Computed values

Formula	Symmetry	Functional	Hole mass (harmonic mean over directions) [m_e]	Energy relative to the Amm2 order with 53% unlike pairs [meV/atom]
Ba2AcLaO4I2	Cm	DFT (r2SCAN)	2.678	-4.456